Computed values

## adsorbate-free α-quartz SiO2(0001) slab capped by siloxane linkages, reaction WF6 → WF5* + F* (dissociative adsorption), 1.44 nm² cell
transition-state theory on r2SCAN+rVV10 results
remark: this method missed its lab check on barriers; may be largely strain
log10 of the rate of crossing the barrier in s⁻¹ (from the gas at 1 Torr, per free site, 100 °C): -30.4
log10 of the rate of crossing the barrier in s⁻¹ (from the gas at 1 Torr, per free site, 200 °C): -23.8
log10 of the rate of crossing the barrier in s⁻¹ (from the gas at 1 Torr, per free site, 300 °C): -19.5
log10 of the rate of crossing the barrier in s⁻¹ (from the gas at 1 Torr, per free site, 400 °C): -16.4
log10 of the rate constant of crossing the barrier in s⁻¹ (from the adsorbed state, 100 °C): -22.7
log10 of the rate constant of crossing the barrier in s⁻¹ (from the adsorbed state, 200 °C): -15.5

## H-covered Si(110) with one adatom bound to each topmost Si, etch step (*Si)(*SiH)Si(OH)2 + H2O(g) → (*SiH)Si(OH)3 + *SiH (H2O breaking the Si-Si back bond; once the site has reacted with 1 H2O), 1.25 nm² cell
transition-state theory on HSE06-D3(BJ)//r2SCAN+rVV10 with a ωB97M-V cluster correction results
remark: r2SCAN+rVV10 missed its lab check on barriers
log10 of the rate of crossing the barrier in s⁻¹ (from the gas at 1 Torr, per free site, 25 °C): -9.7
log10 of the rate of crossing the barrier in s⁻¹ (from the gas at 1 Torr, per free site, 250 °C): -4.3
log10 of the rate of crossing the barrier in s⁻¹ (from the gas at 1 Torr, per free site, 600 °C): -1.3
log10 of the rate constant of crossing the barrier in s⁻¹ (from the adsorbed state, 25 °C): -6.1
log10 of the rate constant of crossing the barrier in s⁻¹ (from the adsorbed state, 250 °C): 2.0
log10 of the rate constant of crossing the barrier in s⁻¹ (from the adsorbed state, 600 °C): 6.4